| formula | functional | remark | vacancy-mediated migration barrier of substitutional Re on Ir sites along [1-10], as an Re–vacancy pair [eV] | vacancy-mediated migration barrier of substitutional Re on Ir sites along [11-4], as an Re–vacancy pair [eV] | diffusion barrier of the Re interstitial or interstitialcy along [1-10] [eV] | diffusion barrier of the Re interstitial or interstitialcy along [11-4] [eV] |
|---|---|---|---|---|---|---|
| intergranular diffusion of Re along the Σ9 (221)[1-10] symmetric tilt boundary in fcc Ir | r2SCAN | this method missed its lab check | 2.15 | 2.15 | 1.78 | 2.09 |